Calculated properties

With HSE, we obtain for cubic perovskite CdCsF3 (No. 221) a magnetization M of 0.00 μB/atom.
Calculations on Mn3Cs2S4 (No. 72) with GGA-PBE yield a magnetization M of 0.00 μB/atom.
With r2SCAN+U+rVV10, we obtain for MnSbF8 (No. 5) a magnetization M of 0.00 μB/atom.
With r2SCAN+rVV10, we obtain for CsPSO6 (No. 11) a magnetization M of 0.00 μB/atom.
With r²SCAN, we obtain for ordered Cs0.5K0.5HgF3 (No. 225) a magnetization M of 0.00 μB/atom.
With r²SCAN, we obtain for RbTbCdTe3 (Cmcm) (remark: 4f moments left out) a magnetization M of 0.00 μB/atom.
With r²SCAN, we obtain for PdP2 (No. 62) a magnetization M of 0.00 μB/atom.
Calculations on TmMg3TlPb3 (R-3m) with r²SCAN (remark: 4f moments left out) yield a magnetization M of 0.00 μB/atom.
With r²SCAN, we obtain for TlMgBa (No. 194) a magnetization M of 0.00 μB/atom.
With r²SCAN, we obtain for FeCa2O4 (No. 139) (remark: the magnetic order is undecided) a magnetization M of 0.52 μB/atom.
Calculations on K2Be3O3S (P321) with r2SCAN+rVV10 yield a magnetization M of 0.00 μB/atom.
Calculations on Li2RuO3 (C2/m) with r²SCAN (remark: the magnetic order is undecided) yield a magnetization M of 0.33 μB/atom.